Calculations on a bismuth atom occupying a palladium lattice site in MoSi2-type Ti₂Pd in I4/mmm, No. 139 (site fraction 1/9) with N12 yield a density of states within about 0.4 eV of the Fermi level of 0.979 states/eV per atom.
Calculations on Mg2HfZrNi4 in Cmmm with DFT-r2SCAN yield a density of states within about 0.4 eV of the Fermi level of 0.701 states/eV per atom and an energy of mixing from MgZrNi2 and MgHfNi2 in the P4/mmm structure of 1.068 meV/atom.
Calculations on ErPd2Sn in Fm-3m with DFT-PBEsol yield a net moment of 0.66 μB per atom.
Calculations on a neutral magnesium-on-gold antisite in Mg₄Au₂Sn in R3̄m, No. 166 (28-atom supercell, referenced to the pure elements) with DFT-HSE06 (remark: doubtful: it includes the strain energy of another functional's geometry) yield a defect formation energy of 1.55 eV.
With DFT-PBEsol, we obtain for a neutral arsenic-on-gallium antisite (site 2 of 2) in In₆Ga₂As₇Sb in Cm, No. 8 (48-atom supercell, referenced to the pure elements) a defect formation energy of 1.60 eV.
With DFT-PBEsol, we obtain for an aluminum atom occupying a magnesium lattice site in MgMoPt₆ in P4/mmm, No. 123 (site fraction 1/4) a density of states within about 0.4 eV of the Fermi level of 0.696 states/eV per atom.
Calculations on Mn₂PtPd in Pmmm, No. 47 with BLYP (remark: not the ground state) yield a net moment of 2.15 μB per atom.
With v2-sregTM, we obtain for MgNi₃ (101̄0) in P6₃/mmc, No. 194 (8.9 Å slab) a net moment of 0.33 μB per atom.